Simulation summary

V<sub>2</sub>Sn<sub>3</sub>S<sub>10</sub> (C2/m, #12); rVV10 (remark: without LO-TO splitting); highest Γ-point phonon frequency 358 cm^-1
Sr<sub>4</sub>MgZnAs<sub>4</sub> (Cm, #8); r2SCAN; enthalpy of formation -1.21 eV per atom
CsRbH<sub>2</sub>Br<sub>2</sub>Cl<sub>2</sub> (C2, #5); HSE06; G<sub>VRH</sub> 4.44 GPa; E<sub>Hill</sub> 11.48 GPa; mixing energy relative to CsRbH<sub>2</sub>Cl<sub>4</sub> and CsRbH<sub>2</sub>Br<sub>4</sub> in the I422 structure -10.20 meV per atom; ν<sub>VRH</sub> 0.291; longitudinal sound velocity v<sub>l</sub> (polycrystalline) 2.281 km/s; v<sub>t</sub> (polycrystal) 1.238 km/s
MnPbTeO<sub>6</sub>(11-20) (P312, #149), 7.7 Å film; r2SCAN (remark: not the ground state); net magnetic moment μ 0.33 μ_B/atom